ZnInGaO4 (R3m), Cr on Ga's site, ordered model, charge +1, 2 unpaired electrons, no free-carrier scattering, 1e20 defects/cm³ by r²SCAN + T-matrix and Boltzmann transport (remark: this method missed its lab check on dopants that give free carriers; the defect's scattering is probably a little low; leaves out scattering by the defect's spin or reorientation; the real, disordered material conducts heat much less well) -> average phonon-defect scattering rate at 0.5 THz due to force-constant changes only 0.0041 ns⁻¹